Simulation summary

- HfRu2Cu in P4/mmm, No. 123: PET-OMat-S (machine-learned potential) mean atomic volume 15 Å^3/atom